DFT results

DFT (PBEsol) predicts that a single Ru adatom on Cu(110) under 1.5% of biaxial tension (remark: the same calculation in r2SCAN+rVV10 missed its lab check on metal adatoms; the adatom is metastable, as it's lower once it enters or rearranges the surface) has an adsorption energy referenced to the isolated gas-phase atom (negative if bound) of -5.096 eV. r2SCAN+rVV10 predicts that a single Pt atom adsorbed on a two-monolayer pseudomorphic Pt film on Ir(111) (remark: this method missed its lab check on metal adatoms; the added element's arrangement is assumed) has an adsorption energy referenced to the isolated gas-phase atom (negative if bound) of -4.478 eV.